DFT results

Q: What does GGA-PBE give for fluorite-type CoSi2 (+3% uniaxial strain along [111])?
A: The frequency of the lowest Γ-point optical mode (negative values denote imaginary frequencies) is 302.7 1/cm.